Computed values

Q: What does r²SCAN + spin-orbit coupling give for holes in ErAgPb (space group P-62m) (remark: The undoped crystal's own electrons and holes change the coefficient by 10 μV/K or more up to 10²⁰ per cm³ at 300 K, up to 10²¹ at 600 K and up to 10²¹ at 900 K, and the second set's often at heavier doping and lower temperature too. Those values, of which some even have their sign reversed, hang on the overlap, and on giving electrons and holes the same relaxation time. r2SCAN can close a real gap. In the DFT code and without spin-orbit coupling, HSE06 gives these bands no gap)?
A: The thermoelectric power (TEP) at 900 K with doping of 1e+18 per cubic centimetre is -4 μV/K, the thermoelectric power (TEP) at 900 K with doping of 1e+19 per cubic centimetre is -3 μV/K, the thermoelectric power (TEP) at 900 K with doping of 1e+20 per cubic centimetre is 2 μV/K and the thermoelectric power (TEP) at 900 K with doping of 1e+21 per cubic centimetre is 47 μV/K.

Task: estimate the r²SCAN + spin-orbit coupling result for electrons in WMo3Te2Se6 (space group P3m1) (remark: The undoped crystal's own electrons and holes change the coefficient by 10 μV/K or more up to 10¹⁸ per cm³ at 600 K and up to 10¹⁹ at 900 K, and the second set's often at heavier doping and lower temperature too. Those values hang on the gap, and on giving electrons and holes the same relaxation time. r2SCAN usually makes a gap too narrow. HSE06 gives these bands a gap of 0.83 eV).
Answer: thermoelectric power (TEP) at 900 K with doping of 1e+18 per cubic centimetre -153 μV/K, thermoelectric power (TEP) at 900 K with doping of 1e+19 per cubic centimetre -302 μV/K, thermoelectric power (TEP) at 900 K with doping of 1e+20 per cubic centimetre -304 μV/K and thermoelectric power (TEP) at 900 K with doping of 1e+21 per cubic centimetre -139 μV/K

Task: estimate the r²SCAN + spin-orbit coupling result for positive charge carriers (holes) in RbCO2N5 (space group Cc) (remark: The holes are so heavy that they may hop rather than move in bands, which the calculation assumes).
Answer: thermoelectric power (TEP) at 900 K with doping of 1e+18 per cubic centimetre 916 μV/K, thermoelectric power (TEP) at 900 K with doping of 1e+19 per cubic centimetre 718 μV/K, thermoelectric power (TEP) at 900 K with doping of 1e+20 per cubic centimetre 519 μV/K and thermoelectric power (TEP) at 900 K with doping of 1e+21 per cubic centimetre 322 μV/K

Task: estimate the r²SCAN + spin-orbit coupling result for holes in ZnMoN2 (space group P63/mmc) (remark: The undoped crystal's own electrons and holes change the coefficient by 10 μV/K or more up to 10¹⁹ per cm³ at 600 K and up to 10¹⁹ at 900 K, and the second set's often at heavier doping and lower temperature too. Those values, of which some even have their sign reversed, hang on the gap, and on giving electrons and holes the same relaxation time. r2SCAN usually makes a gap too narrow. HSE06 gives these bands a gap of 0.98 eV).
Answer: thermoelectric power (TEP) at 900 K with doping of 1e+18 per cubic centimetre -90 μV/K, thermoelectric power (TEP) at 900 K with doping of 1e+19 per cubic centimetre 100 μV/K, thermoelectric power (TEP) at 900 K with doping of 1e+20 per cubic centimetre 214 μV/K and thermoelectric power (TEP) at 900 K with doping of 1e+21 per cubic centimetre 71 μV/K

Task: estimate the HSE06 + spin-orbit coupling result for electrons in Hg2CdZnS4 (space group I-42m).
Answer: thermoelectric power (TEP) at 900 K with doping of 1e+18 per cubic centimetre -384 μV/K, thermoelectric power (TEP) at 900 K with doping of 1e+19 per cubic centimetre -198 μV/K and thermoelectric power (TEP) at 900 K with doping of 1e+20 per cubic centimetre -70 μV/K

Q: What does HSE06 + spin-orbit coupling give for electrons in Sr2Zr7O16 (space group R-3)?
A: The thermoelectric power (TEP) at 900 K with doping of 1e+18 per cubic centimetre is -833 μV/K, the thermoelectric power (TEP) at 900 K with doping of 1e+19 per cubic centimetre is -634 μV/K, the thermoelectric power (TEP) at 900 K with doping of 1e+20 per cubic centimetre is -436 μV/K and the thermoelectric power (TEP) at 900 K with doping of 1e+21 per cubic centimetre is -238 μV/K.

Q: What does r²SCAN + spin-orbit coupling give for electron carriers in chalcopyrite MgGeAs2?
A: The thermoelectric power (TEP) at 900 K with doping of 1e+18 per cubic centimetre is -589 μV/K, the thermoelectric power (TEP) at 900 K with doping of 1e+19 per cubic centimetre is -405 μV/K, the thermoelectric power (TEP) at 900 K with doping of 1e+20 per cubic centimetre is -266 μV/K and the thermoelectric power (TEP) at 900 K with doping of 1e+21 per cubic centimetre is -140 μV/K.

Task: estimate the HSE06 + spin-orbit coupling result for electron carriers in ZrSnS3 (space group Pnma).
Answer: thermoelectric power (TEP) at 900 K with doping of 1e+18 per cubic centimetre -699 μV/K, thermoelectric power (TEP) at 900 K with doping of 1e+19 per cubic centimetre -501 μV/K, thermoelectric power (TEP) at 900 K with doping of 1e+20 per cubic centimetre -304 μV/K and thermoelectric power (TEP) at 900 K with doping of 1e+21 per cubic centimetre -120 μV/K

Q: What does HSE06 + spin-orbit coupling give for electron carriers in YPtGe2 (space group Immm)?
A: The thermoelectric power (TEP) at 900 K with doping of 1e+18 per cubic centimetre is 12 μV/K, the thermoelectric power (TEP) at 900 K with doping of 1e+19 per cubic centimetre is 12 μV/K, the thermoelectric power (TEP) at 900 K with doping of 1e+20 per cubic centimetre is 12 μV/K and the thermoelectric power (TEP) at 900 K with doping of 1e+21 per cubic centimetre is 10 μV/K.

Q: What does r²SCAN + spin-orbit coupling give for electron carriers in Rb2GeSi3O9 (space group P63/m)?
A: The thermoelectric power (TEP) at 900 K with doping of 1e+18 per cubic centimetre is -534 μV/K, the thermoelectric power (TEP) at 900 K with doping of 1e+19 per cubic centimetre is -338 μV/K and the thermoelectric power (TEP) at 900 K with doping of 1e+20 per cubic centimetre is -157 μV/K.

Q: What does HSE06 + spin-orbit coupling give for positive charge carriers (holes) in ordered Mg0.4Cd0.2Zn0.4S (space group I-4m2)?
A: The thermoelectric power (TEP) at 900 K with doping of 1e+18 per cubic centimetre is 775 μV/K, the thermoelectric power (TEP) at 900 K with doping of 1e+19 per cubic centimetre is 577 μV/K, the thermoelectric power (TEP) at 900 K with doping of 1e+20 per cubic centimetre is 380 μV/K and the thermoelectric power (TEP) at 900 K with doping of 1e+21 per cubic centimetre is 194 μV/K.

Task: estimate the r²SCAN + spin-orbit coupling result for electron carriers in InSbSe4 (space group P2/m) (remark: The undoped crystal's own electrons and holes change the coefficient by 10 μV/K or more up to 10²⁰ per cm³ at 300 K, up to 10²⁰ at 600 K and up to 10²⁰ at 900 K, and the second set's often at heavier doping and lower temperature too. Those values, of which some even have their sign reversed, hang on the overlap, and on giving electrons and holes the same relaxation time. r2SCAN can close a real gap. HSE06 gives these bands a gap of 0.11 eV).
Answer: thermoelectric power (TEP) at 900 K with doping of 1e+18 per cubic centimetre -7 μV/K, thermoelectric power (TEP) at 900 K with doping of 1e+19 per cubic centimetre -8 μV/K, thermoelectric power (TEP) at 900 K with doping of 1e+20 per cubic centimetre -21 μV/K and thermoelectric power (TEP) at 900 K with doping of 1e+21 per cubic centimetre -66 μV/K

Q: What does HSE06 + spin-orbit coupling give for holes in CuGaSnSe4 (space group I-4)?
A: The thermoelectric power (TEP) at 900 K with doping of 1e+18 per cubic centimetre is 706 μV/K, the thermoelectric power (TEP) at 900 K with doping of 1e+19 per cubic centimetre is 509 μV/K, the thermoelectric power (TEP) at 900 K with doping of 1e+20 per cubic centimetre is 316 μV/K and the thermoelectric power (TEP) at 900 K with doping of 1e+21 per cubic centimetre is 149 μV/K.

Q: What does HSE06 + spin-orbit coupling give for electron carriers in ScIrF6 (space group R-3)?
A: The thermoelectric power (TEP) at 900 K with doping of 1e+18 per cubic centimetre is -823 μV/K, the thermoelectric power (TEP) at 900 K with doping of 1e+19 per cubic centimetre is -624 μV/K, the thermoelectric power (TEP) at 900 K with doping of 1e+20 per cubic centimetre is -426 μV/K and the thermoelectric power (TEP) at 900 K with doping of 1e+21 per cubic centimetre is -227 μV/K.

Task: estimate the r²SCAN + spin-orbit coupling result for electron carriers in CoGeS (space group P21/c) (remark: The undoped crystal's own electrons and holes change the coefficient by 10 μV/K or more up to 10¹⁹ per cm³ at 300 K, up to 10²⁰ at 600 K and up to 10²¹ at 900 K, and the second set's often at heavier doping and lower temperature too. Those values, of which some even have their sign reversed, hang on the gap, and on giving electrons and holes the same relaxation time. r2SCAN usually makes a gap too narrow. HSE06 gives these bands a gap of 0.39 eV).
Answer: thermoelectric power (TEP) at 900 K with doping of 1e+18 per cubic centimetre 99 μV/K, thermoelectric power (TEP) at 900 K with doping of 1e+19 per cubic centimetre 93 μV/K, thermoelectric power (TEP) at 900 K with doping of 1e+20 per cubic centimetre 23 μV/K and thermoelectric power (TEP) at 900 K with doping of 1e+21 per cubic centimetre -192 μV/K

Q: What does r²SCAN + spin-orbit coupling give for electrons in Sr2GeS4 (space group P21/m)?
A: The thermoelectric power (TEP) at 900 K with doping of 1e+18 per cubic centimetre is -694 μV/K, the thermoelectric power (TEP) at 900 K with doping of 1e+19 per cubic centimetre is -496 μV/K, the thermoelectric power (TEP) at 900 K with doping of 1e+20 per cubic centimetre is -301 μV/K and the thermoelectric power (TEP) at 900 K with doping of 1e+21 per cubic centimetre is -129 μV/K.

Q: What does HSE06 + spin-orbit coupling give for positive charge carriers (holes) in ordered W0.75Mo0.25Te0.5Se1.5 (space group P-6m2)?
A: The thermoelectric power (TEP) at 900 K with doping of 1e+18 per cubic centimetre is 367 μV/K, the thermoelectric power (TEP) at 900 K with doping of 1e+19 per cubic centimetre is 466 μV/K, the thermoelectric power (TEP) at 900 K with doping of 1e+20 per cubic centimetre is 274 μV/K and the thermoelectric power (TEP) at 900 K with doping of 1e+21 per cubic centimetre is 103 μV/K.

Task: estimate the r²SCAN + spin-orbit coupling result for electron carriers in CdGa4As4S (space group R3m).
Answer: thermoelectric power (TEP) at 900 K with doping of 1e+18 per cubic centimetre -306 μV/K and thermoelectric power (TEP) at 900 K with doping of 1e+19 per cubic centimetre -152 μV/K

Task: estimate the HSE06 + spin-orbit coupling result for positive charge carriers (holes) in Ge3As2P (space group C2/m).
Answer: thermoelectric power (TEP) at 900 K with doping of 1e+18 per cubic centimetre 515 μV/K, thermoelectric power (TEP) at 900 K with doping of 1e+19 per cubic centimetre 391 μV/K, thermoelectric power (TEP) at 900 K with doping of 1e+20 per cubic centimetre 197 μV/K and thermoelectric power (TEP) at 900 K with doping of 1e+21 per cubic centimetre 46 μV/K

Task: estimate the HSE06 + spin-orbit coupling result for electrons in Cu2ZnSiSeS3 (space group Cm).
Answer: thermoelectric power (TEP) at 900 K with doping of 1e+18 per cubic centimetre -473 μV/K, thermoelectric power (TEP) at 900 K with doping of 1e+19 per cubic centimetre -283 μV/K and thermoelectric power (TEP) at 900 K with doping of 1e+20 per cubic centimetre -152 μV/K

Q: What does r²SCAN + spin-orbit coupling give for electron carriers in Ca2Al(SO4)2ClF2·4H2O (space group I4/m)?
A: The thermoelectric power (TEP) at 900 K with doping of 1e+18 per cubic centimetre is -551 μV/K, the thermoelectric power (TEP) at 900 K with doping of 1e+19 per cubic centimetre is -354 μV/K and the thermoelectric power (TEP) at 900 K with doping of 1e+20 per cubic centimetre is -169 μV/K.

Q: What does r²SCAN + spin-orbit coupling give for positive charge carriers (holes) in LiSrAs (space group Pnma)?
A: The thermoelectric power (TEP) at 900 K with doping of 1e+18 per cubic centimetre is 610 μV/K, the thermoelectric power (TEP) at 900 K with doping of 1e+19 per cubic centimetre is 413 μV/K, the thermoelectric power (TEP) at 900 K with doping of 1e+20 per cubic centimetre is 230 μV/K and the thermoelectric power (TEP) at 900 K with doping of 1e+21 per cubic centimetre is 98 μV/K.

Q: What does r²SCAN + spin-orbit coupling give for electrons in SrAlH5 (space group Pbcm)?
A: The thermoelectric power (TEP) at 900 K with doping of 1e+18 per cubic centimetre is -611 μV/K, the thermoelectric power (TEP) at 900 K with doping of 1e+19 per cubic centimetre is -413 μV/K, the thermoelectric power (TEP) at 900 K with doping of 1e+20 per cubic centimetre is -223 μV/K and the thermoelectric power (TEP) at 900 K with doping of 1e+21 per cubic centimetre is -78 μV/K.

Task: estimate the HSE06 + spin-orbit coupling result for electron carriers in PdSeO4 (space group C2/c).
Answer: thermoelectric power (TEP) at 900 K with doping of 1e+18 per cubic centimetre -840 μV/K, thermoelectric power (TEP) at 900 K with doping of 1e+19 per cubic centimetre -642 μV/K, thermoelectric power (TEP) at 900 K with doping of 1e+20 per cubic centimetre -443 μV/K and thermoelectric power (TEP) at 900 K with doping of 1e+21 per cubic centimetre -244 μV/K